Computed values

O vacancy near the amorphous Al2O3/β-Ga2O3(-201) interface, 3-coordinated site (all Al) in amorphous Al2O3, 3.4 Å away from interface 2 / HISS (remark: one site in one model; a metastable level in HSE06; the same calculation in HSE06 missed its lab check) / thermodynamic transition level ε(+1/0) relative to the β-Ga2O3 VBM 4.67 eV
bare Ru(0001) surface, reaction AlCl3 → AlCl2* + Cl* at a full inhibitor layer of (dimethylamino)trimethylsilane (bound by SiMe3(NMe2) → SiC5H14N* + ½ H2; 1.9 per nm²), A = 1.57 nm², P = 10 Pa / transition-state theory on r2SCAN+rVV10 (remark: not checked against measurements; from a constrained structure, not a true saddle; the inhibitors move aside, over an unknown barrier; the top may be a constrained point on the way into the layer; with estimated vibrations) / log10(r_net / s⁻¹) per site at 150 °C, competing reactions neglected -5.7 / log10(r_net / s⁻¹) per site at 250 °C, competing reactions neglected -2.1 / log10(r_net / s⁻¹) per site at 350 °C, competing reactions neglected -0.9
bare Cu(111) surface, reaction Ru(tmm)(CO)3 → Ru(CO)3* + tmm* (Ru(tmm)(CO)3 = tricarbonyl(trimethylenemethane)ruthenium) at a full inhibitor layer of benzenethiol (bound by PhSH → C6H5S* + ½ H2; 5.4 per nm²), A = 1.48 nm², P = 10 Pa / transition-state theory on optB88-vdW//r2SCAN+rVV10 (remark: not checked against measurements; a surface atom is drawn up, over an unknown barrier; from a constrained structure, not a true saddle; its electronic state is in doubt; with estimated vibrations) / log k (base 10, k in s⁻¹) for the surface reaction from the adsorbed state at 250 °C -18.6
gas-phase dissociative electron attachment e⁻ + AlH2(SMe) → AlH2 + SMe⁻ / B2GP-PLYP-D3(BJ)//ωB97X-D3(BJ) (remark: not checked against measurements) / thermodynamic threshold energy at 0 K 2.13 eV